Calculations on crystalline HfW on amorphous Al2O3 with 7 O/nm² between them with r2SCAN with HSE06 band edges (remark: a learned potential made the glass; doubtful) yield a hole barrier of 4.626 eV.

With r2SCAN with hybrid band edges, we obtain for an amorphous Hf0.5In0.5O1.5N0.17/GaN gate stack (remark: a learned potential made the glass) a hole barrier of 0.788 eV.

With r2SCAN with HSE06 band edges, we obtain for the crystalline TaW/amorphous ZrO2 interface, with 2 O/nm² at the interface (remark: a learned potential made the glass; doubtful) a hole barrier of 4.003 eV.

With r2SCAN with HSE06 band edges, we obtain for the Co3V/amorphous HfO2 interface (remark: a learned potential made the glass; doubtful) a hole barrier of 3.799 eV.

With r2SCAN with HSE06 band edges, we obtain for the MoOs/amorphous Al2O3 interface (remark: a learned potential made the glass; doubtful) a hole barrier of 4.179 eV.

With r2SCAN with HSE06 band edges, we obtain for crystalline ZrC on amorphous HfO2 with 4.5 O/nm² between them (remark: a learned potential made the glass; doubtful) a hole barrier of 4.58 eV.

With r2SCAN with HSE06 band edges, we obtain for the Nb3Rh/amorphous Al2O3 interface (remark: a learned potential made the glass; doubtful) a hole barrier of 4.317 eV.

Calculations on BiOBr monolayer on a TiN (110) electrode with r2SCAN+rVV10 with HSE06 band edges (remark: the sheet didn't stay whole; this method failed a lab check: a barrier's change between two contacts, against spectra) yield a hole barrier of 3.83 eV.

With r2SCAN with hybrid band edges, we obtain for an amorphous Al2Zr2O7/4H-SiC gate stack (remark: a learned potential made the glass) a hole barrier of 2.51 eV.

With r2SCAN with HSE06 band edges, we obtain for the crystalline Nb3ScC4/amorphous HfO2 interface (remark: a learned potential made the glass; doubtful) a hole barrier of 3.598 eV.

With r2SCAN with HSE06 band edges, we obtain for the crystalline Ir3W/amorphous Al2O3 interface, with 7 O/nm² at the interface (remark: a learned potential made the glass; doubtful) a hole barrier of 2.30 eV.

Calculations on the crystalline Mo3TiC4/amorphous ZrO2 interface, with 2 O/nm² at the interface with r2SCAN with HSE06 band edges (remark: a learned potential made the glass; doubtful) yield a hole barrier of 3.159 eV.

With r2SCAN+rVV10 with HSE06 band edges, we obtain for the LaPb3 (100) (Pm-3m)/Bi4Ge3O12 (100) (I-43d) contact (remark: this method failed a lab check: a barrier's change between two metals on one substrate) a hole barrier of 3.54 eV.

Calculations on the largely disordered IrY/amorphous Al2O3 interface, with 2 O/nm² at the interface with r2SCAN with HSE06 band edges (remark: a learned potential made the glass; doubtful) yield a hole barrier of 4.97 eV.

Calculations on an amorphous Si0.8Al0.2O1.9/GaN gate stack with r2SCAN with hybrid band edges (remark: a learned potential made the glass) yield a hole barrier of 2.135 eV.

With r2SCAN with hybrid band edges, we obtain for amorphous HfO2 on 4H-SiC (remark: a learned potential made the glass) a hole barrier of 2.044 eV. When the interface of SiC with HfO2 (amorphous) is measured, the valence band offset is 1.74 eV (in size, film, approximate).